Calculated properties

crystal, space group, system, functional, result
Al3B2As4Sb, "Cm, #8", -, r2SCAN meta-GGA, volume 20.0 A^3/atom
HfZrMo4O16, "C2, #5", +0.5% (001) biaxial strain, vdW-DF2, electron effective mass 1.71 m_e